DFT results

| compound | symmetry | theory | remark | result |
|---|---|---|---|---|
| Ca2PBr | R-3m | GGA-PBEsol | - | hole mass (harmonic mean over directions) 0.664 m_e; shear modulus (Hill average) 23.64 GPa; Young's modulus (Hill average) 58.77 GPa; elastic constant C11 78.84 GPa; elastic constant C12 23.09 GPa |
| Cd2 S1 Se3 Sn2 | P3m1 | r²SCAN | - | hole mass (harmonic mean over directions) 0.635 m_e |
| barium triselenide (BaSe$_3$) | Pc | r²SCAN | doubtful: it relaxed to a cell whose proportions differ from the given one's by over 8% | hole mass (harmonic mean over directions) 0.705 m_e; shear modulus (Hill average) 6.65 GPa; Young's modulus (Hill average) 18.35 GPa; Poisson's ratio (Hill average) 0.380; longitudinal speed of sound in a polycrystal 2.680 km/s |
| As1 Cu1 Rb5 Sb1 | R3m | r²SCAN | - | hole mass (harmonic mean over directions) 1.302 m_e |
| Ge1 Mg1 O6 Sc2 | R3 | r²SCAN | doubtful | hole mass (harmonic mean over directions) 2.345 m_e |
| Be1 Se6 Zn5 | P3m1 | r²SCAN | - | hole mass (harmonic mean over directions) 0.372 m_e |
| Hg1 K2 Se2 | I4/mmm | DFT-LDA | - | hole mass (harmonic mean over directions) 0.908 m_e |
| Ga1 In1 S1 Se2 | R3m | rVV10 | doubtful: the gap is so narrow that the bands may be inverted | hole mass (harmonic mean over directions) 0.512 m_e |
| K1 Li1 Te1 | Pnma | GGA-PBEsol | - | hole mass (harmonic mean over directions) 0.639 m_e; shear modulus (Hill average) 14.83 GPa; Young's modulus (Hill average) 36.32 GPa; Poisson's ratio (Hill average) 0.224; longitudinal speed of sound in a polycrystal 3.492 km/s |
| As1 Ba1 H1 | P2$_1$/m | PBEsol+D3 | doubtful: the gap is so narrow that the bands may be inverted | hole mass (harmonic mean over directions) 0.235 m_e |
| Ca2CdI6 | C2/m | HSE06+D3(BJ) | - | hole mass (harmonic mean over directions) 0.591 m_e; shear modulus (Hill average) 9.60 GPa; Young's modulus (Hill average) 24.46 GPa; Poisson's ratio (Hill average) 0.274 |
| Hg1 S2 Sn1 | P-3m1 | AM05 | doubtful: the gap is so narrow that the bands may be inverted | hole mass (harmonic mean over directions) 0.590 m_e |